Calculated properties

Task: estimate the r²SCAN result for YRuGe (yttrium ruthenium germanide) (Pnma, orthorhombic).
Answer: elastic constant (C44) 60.2 GPa, elastic constant (C55) 44.4 GPa and elastic constant (C66) 68.8 GPa

Task: estimate the r2SCAN+U result for Na4Ni7(PO4)6 (Cm, monoclinic).
Answer: elastic constant (C46) -2.3 GPa